Calculated properties

Br10N5P5 [P-1, #2]
functional: r²SCAN+rVV10
hull distance: 0.0 meV atom⁻¹
E_coh: 3.23 eV atom⁻¹
density: 3.33 g/cm3
measured: Br10N5P5 (Pnma): density = 3.182 g/cm³ (293 K)

copper cobalt gallium selenide CuCo4GaSe8 [F-43m, #216]
functional: r²SCAN shifted to the HSE06 gap
589 nm absorption coefficient due to k-conserving transitions: 34 per μm
ideal solar cell efficiency for a 0.5 μm thick absorber with direct absorption only: 16.0 %

Cs6SnCl8 [R-3]
functional: r²SCAN+rVV10
calculated minimum vertical band gap in the presence of SOC: 4.02 eV

cadmium(II) telluride [R-3m, #166]
functional: r²SCAN+rVV10
electron DOS mass m_de: 0.36 m0
effective conduction band density of states (300 K): 5.4e+18 per cm³
energy separation to the next conduction band: 0.27 eV
hole effective mass: 0.47 m0
density-of-states mass m_d* for holes: 1.5 m0
VB effective density of states at 300 K: 4.8e+19 per cm³
measured: CdTe (F-43m): hole mass = 0.72 m_e

barium cerium plutonium oxide Ba2CePuO6 [P2_1/c, #14]
functional: r²SCAN shifted to the HSE06 gap
refractive index along the b axis at 589 nm: 2.11
refractive index at 589 nm nearly parallel to a*: 2.13
refractive index at 589 nm at 4° to the c axis: 2.16

Sr2Au5Zn2 intermetallic [P4/mmm, #123]
functional: DFT-r2SCAN
reflectance at 450 nm: 71 %
reflectance at 550 nm: 67 %
reflectance at 633 nm: 64 %
reflectance at 650 nm: 66 %

As4Bi4CoFe3O24 [P-1, #2]
functional: r²SCAN+U
Bader volume averaged over Bi sites: 16.2 Å^3
Bader volume averaged over Co sites: 7.6 Å^3
Bader volume averaged over Fe sites: 7.8 Å^3
Bader volume averaged over As sites: 7.6 Å^3
Bader volume averaged over O sites: 14.1 Å^3

praseodymium iridium germanide Pr2Ir3Ge5 [Ibam, #72]
functional: DFT-r2SCAN
density of states at the Fermi level: 0.35 per eV per atom

AuKO8Se2 [C2/m, #12]
functional: DFT-r2SCAN
m*_h,b: 1.9 m0
hole effective mass at 11° from the normal to the bc plane: 21 m0

Ba8Rh3Pt [R-3m]
functional: r²SCAN+rVV10
bulk modulus B: 13 GPa

cerium mercury fluoride CeHgF6 [Fm-3m, #225]
functional: DFT-r2SCAN
F 2p electron count per atom (filled states): 5.5
barycentre of the filled part of the F 2p band referenced to the valence band edge E_v: -2.03 eV

YZrAu4 intermetallic [P4/mmm, #123]
functional: DFT-r2SCAN
imaginary part of the interband dielectric function at 3 eV: 11
imaginary part of the interband dielectric function at 5 eV: 11

HfGa2 intermetallic [Imma, #74]
functional: DFT-r2SCAN
reflectance at 450 nm: 54 %
reflectance at 550 nm: 53 %
reflectance at 633 nm: 55 %
reflectance at 650 nm: 55 %

potassium palladium oxide K4PdO4 [I4/m, #87]
functional: DFT-r2SCAN
bare plasma frequency ω_pl: 1.02 eV
rms Fermi velocity ⟨v_F²⟩^(1/2): 1.22 ×10⁵ m/s
ρλ: 58.4 ×10⁻¹⁶ Ω m²
smallest principal plasma frequency: 0.24 eV
highest plasma frequency ω_p in any direction: 1.73 eV
electrical resistivity times electron mean free path (ρ·λ) for transport along the best axis: 20.2 ×10⁻¹⁶ Ω m²

Sc3Ag4Sn4 intermetallic [Immm, #71]
functional: DFT-r2SCAN
unscreened plasma energy of the conduction electrons: 2.87 eV
unscreened plasma energy (minimum over polarisation directions): 2.00 eV
lowest plasmon energy ħω_pl: 12.29 eV
solar absorptance α_s (opaque): 47 %
visible light transmittance of a 10 nm film: 19 %
hyperbolic bandwidth: 0.00 eV

K3CaPu2O6 [C2/m]
functional: r²SCAN+U
Pu magnetic moment: 4.04 μB

Zr5Al intermetallic [P4/mmm, #123]
functional: DFT-r2SCAN
Bader volume averaged over Zr sites: 21.9 Å^3
Bader volume averaged over Al sites: 22.6 Å^3

As2HfK2O8 [P-3, #147]
functional: DFT-r2SCAN
ab-plane hole mass: 14 m0
hole effective mass along the c axis: 7.2 m0

SeSnTe [Pmn2_1, #31]
functional: r²SCAN+rVV10
volume: 29 Å^3/atom

TlRhCl6 [C2]
functional: r²SCAN+rVV10
density-of-states mass m_d* for holes: 5.0 m0
VB effective density of states at 300 K: 2.8e+20 per cm³
splitting of the top two valence bands: 0.17 eV

Mg4PdAu5 intermetallic [P4/mmm, #123]
functional: DFT-r2SCAN
E_f: -0.5 eV atom⁻¹

O5SiVZn [P-1, #2]
functional: r²SCAN+U
O 2p electron count per atom (filled states): 5.1
barycentre of the filled part of the O 2p band referenced to the valence band edge E_v: -3.87 eV

lanthanum palladium germanide La3Pd3Ge8 [C2/m, #12]
functional: DFT-r2SCAN
reflectance at 450 nm: 52 %
reflectance at 550 nm: 55 %
reflectance at 633 nm: 57 %
reflectance at 650 nm: 57 %

La2Ni2Ag3 intermetallic [C2/m, #12]
functional: DFT-r2SCAN
reflectance at 450 nm: 56 %
reflectance at 550 nm: 56 %
reflectance at 633 nm: 56 %
reflectance at 650 nm: 57 %